Computed values

Crystal; Case; Method; Remark; C_Q(¹⁷O) [MHz]; Asymmetry η_Q of the quadrupole coupling tensor
a-In-Zn-O (cation ratio In:Zn = 2:1); "O atom (bonded to 4 In; to 3 In without the defect; 3.58 Å from the defect) at an O vacancy (charge +2; the missing O was bonded to 2 In and 1 Zn; nearest metals In at 2.1 Å, Zn at 2.4 Å, In at 3.0 Å, Zn at 3.0 Å and In at 3.2 Å)"; r2SCAN meta-GGA; "such values missed their lab check; a learned potential made the glass; includes a lasting rearrangement of the glass"; -2.18; 0.81